DFT results

[DFT-PBE] cubic yttrium fluoride (YF₃) in Fm-3m: density = 5.593 g/cm³, mean distance to the nearest neighbour = 2.414 Å, lattice constant a = 5.575 Å, mean distance from the Y site to its 8 nearest neighbours = 2.414 Å [lab value: YF3 (Pnma): density = 5.069 g/cm³]
[DFT-PBEsol] rhombohedral manganese telluride (MnTe) in R-3m: density = 6.679 g/cm³, mean distance to the nearest neighbour = 2.831 Å, lattice constant a = 3.986 Å, lattice constant c = 9.892 Å, mean distance from the Te site to its 6 nearest neighbours = 2.831 Å [lab value: MnTe (hexagonal, P63/mmc): density = 6 g/cm³ (298 K)]
[PBE+D3(BJ)] orthorhombic zinc chloride (ZnCl₂) in Ibam: density = 2.912 g/cm³, mean distance to the nearest neighbour = 2.299 Å, lattice constant a = 5.215 Å, lattice constant c = 6.085 Å, mean distance from the Zn site to its 4 nearest neighbours = 2.299 Å [lab value: ZnCl2 (tetragonal): density = 2.907 g/cm³]
[DFT (r2SCAN)] orthorhombic Mo₂TaZrSi₄ in Pmm2: density = 7.570 g/cm³, mean distance to the nearest neighbour = 2.540 Å, lattice constant a = 3.544 Å, lattice constant b = 7.219 Å, lattice constant c = 4.943 Å, mean distance from the Ta site to its 4 nearest neighbours = 2.596 Å
[DFT-PBEsol] cubic Ag₄NBr in P-43m: density = 6.338 g/cm³, mean distance to the nearest neighbour = 2.080 Å, lattice constant a = 5.163 Å, mean distance from the Ag site to its first shell of neighbours = 2.002 Å
[DFT (LDA)] cubic Zr₂LaNaO₆ in Fm-3m: density = 5.418 g/cm³, mean distance to the nearest neighbour = 2.204 Å, lattice constant a = 8.142 Å, shortest distance from Zr to another atom = 2.036 Å
[DFT-PBEsol] hexagonal sodium phosphide: density = 1.807 g/cm³, mean distance to the nearest neighbour = 2.865 Å, lattice constant a = 4.920 Å, lattice constant c = 8.763 Å, mean distance from the P site to its 11 nearest neighbours = 3.050 Å [lab value: density = 1.74 g/cm³ (hexagonal, calculated density), a = 4.99, c = 8.82 Å (DO18)]
[DFT-PBEsol] RhCoAu2 in C2/m: density = 15.68 g/cm³, mean distance to the nearest neighbour = 2.703 Å, lattice constant a = 9.067 Å, lattice constant b = 2.787 Å, lattice constant c = 4.749 Å, β of the conventional cell = 101.2 °
[DFT (LDA)] wurtzite SiGe in P6₃mc: density = 3.998 g/cm³, mean distance to the nearest neighbour = 2.382 Å, lattice constant a = 3.881 Å, lattice constant c = 6.413 Å, shortest distance from Si to another atom = 2.382 Å
[DFT-PBEsol] rhombohedral PbSi₇ in R3m: density = 3.817 g/cm³, mean distance to the nearest neighbour = 2.380 Å, lattice constant a = 3.942 Å, lattice constant c = 39.16 Å, mean distance from the Pb site to its 4 nearest neighbours = 2.587 Å
[DFT (LDA)] hexagonal YLu in P-6m2: density = 7.771 g/cm³, mean distance to the nearest neighbour = 3.355 Å, lattice constant a = 3.481 Å, lattice constant c = 5.372 Å, mean distance from the Lu site to its 12 nearest neighbours = 3.418 Å
[DFT (LDA)] eta2-CuAl in C2/m, P-1 symmetry prior to optimization: density = 5.703 g/cm³, mean distance to the nearest neighbour = 2.418 Å, lattice constant a = 11.84 Å, lattice constant b = 4.012 Å, lattice constant c = 6.760 Å, β of the conventional cell = 124.8 ° [lab value: density = 5.31 g/cm³ (η)]
[DFT-PBEsol] tetragonal SnFe₂Mn in P4/mmm: density = 9.256 g/cm³, mean distance to the nearest neighbour = 2.555 Å, mean distance from the Sn site to its 8 nearest neighbours = 2.558 Å
[DFT-PBE] spinel FeCr2S4 in Fd-3m, -1% biaxial strain in the (001) plane (remark: not the ground state): density = 3.880 g/cm³, mean distance to the nearest neighbour = 2.329 Å, shortest distance from S to its first shell of neighbours = 2.299 Å, longest distance from S to its first shell of neighbours = 2.417 Å, strain normal to the (001) plane = 0.904 % [lab value: unstrained FeCr2S4 (daubréelite, Fd-3m): density = 3.81 g/cm³ (measured density, natural mineral)]
[DFT-PBE] cubic Laves phase Co₂Hf, uniaxially strained by +1% along [001]: density = 11.98 g/cm³, mean distance to the nearest neighbour = 2.570 Å, shortest distance from Hf to its first shell of neighbours = 2.852 Å, longest distance from Hf to its first shell of neighbours = 2.988 Å, mean transverse strain = -0.311 %
[DFT-PBE] monoclinic LaAu₃SiAl in P2/m: density = 10.93 g/cm³, mean distance to the nearest neighbour = 2.782 Å, lattice constant a = 5.380 Å, lattice constant b = 4.449 Å, lattice constant c = 5.615 Å, β of the conventional cell = 117.5 °